Simulation summary

mBEEF run on scheelite-type BaWO4, +6.75% [001]/[110] shear strain (remark: doubtful) finished: hole mass (harmonic mean over directions) = 3.394 m_e
DD-RSH-CAM run on C10H14O4Pt (space group P-1) finished: calculated smallest direct gap = 5.542 eV
DFT-r2SCAN run on BaAl4 (space group I4/mmm), +0.75% biaxial strain in the (001) plane (remark: without LO-TO splitting) finished: highest zone-center phonon = 328 cm-1
SevenNet-0+D3(BJ) (machine-learned potential) run on ordered Ga0.375Al0.625N (space group Pm), Pm chemical order, 50% hetero-pairs finished: formation energy = -1.20 eV/atom
r2SCAN-L run on NbMo2S3Se3 (space group P3m1), uniaxial [1-100] strain of -0.5% finished: density of states within about 0.2 eV of the Fermi level = 0.321 states/eV per atom
SevenNet-0 (machine-learned potential) run on In6N4PAs (space group P3m1) finished: volume = 19.5 Å³/atom
r2SCAN+D3(BJ) run on 1T-PtSe2, (0001) in-plane biaxial strain of +1.5% finished: lowest optical phonon at the zone centre (negative if imaginary) = 171.2 cm⁻¹
rSCAN run on IrAl2BiO8 (space group Cmmm), on the lattice of IrIn2BiO8 finished: largest spin moment on one atom = 1.091 μB
DFT-PBEsol run on ScRuC2 (space group P4/nmm), on the lattice of ScFeC2 finished: bulk modulus = 373 GPa
r2SCAN+rVV10 run on Cu2CdSnS3Se (space group Cm), Cm order with 67% unlike pairs finished: calculated band gap = 0.22 eV
BEEF-vdW run on Sc4BiTeSeS (space group P2/m) (remark: doubtful: it includes the strain energy of another functional's geometry) finished: formation energy = -1.26 eV/atom
GFN1-xTB (tight binding) run on hcp Ru (space group P63/mmc), -1.6% biaxial strain in the (0001) plane finished: energy relative to the unstrained cell = 11.44 meV/atom, mean in-plane stress, positive in tension = -8.679 GPa
DFT-PBEsol run on NbNi7 (space group Fm-3m) finished: formation energy = -0.09 eV/atom
PET-OMat-S (machine-learned potential) run on ordered Mg0.25Cd0.75Te (space group I-42m), under biaxial strain of +1.5% in the (110) plane, other dimensions fixed finished: energy relative to the unstrained cell = 3.963 meV/atom, mean in-plane stress, positive in tension = 1.123 GPa
r2SCAN+D3(BJ) run on CSe2 (space group Pa-3), 3 GPa finished: enthalpy relative to the P42/mnm structure = -14.92 meV/atom
r2SCAN+D3(BJ) run on C11H15CuCl2N2O2 (space group P1) finished: hole mass (harmonic mean over directions) = 3.453 m_e
HSE06+D3 run on C10H8I2N2Pt (space group C2/c), 1.5 GPa finished: longest distance from C to its first shell of neighbours = 1.453 Å, change in volume = -9.556 %
MS2 run on SnS3 (space group P4/nmm) finished: density of states within about 0.2 eV of the Fermi level = 0.258 states/eV per atom
DFT-r2SCAN run on LiNi2As2 (space group I4/mmm) finished: density of states within about 0.2 eV of the Fermi level = 0.543 states/eV per atom
DFT-PBEsol run on V3Se4 (space group P-1) finished: longest distance from Se to its first shell of neighbours = 2.677 Å
r2SCAN+rVV10 run on ordered Mo0.75W0.25Te2 (space group Imm2) finished: longest distance from Te to its first shell of neighbours = 2.726 Å
DFT-r2SCAN run on Sr2HfFeO6 (space group Fm-3m) (remark: doubtful: the run may have ended in a false, metastable or unconverged electronic or spin state) finished: bulk modulus = 125 GPa
DFT (LDA) run on Cr3SnO8 (space group P2) finished: magnetic moment = 0.50 μB/atom
DFT-PBEsol run on IrCo2RuSi4 (space group Pmmm), at 10 GPa finished: calculated band gap = 0.00 eV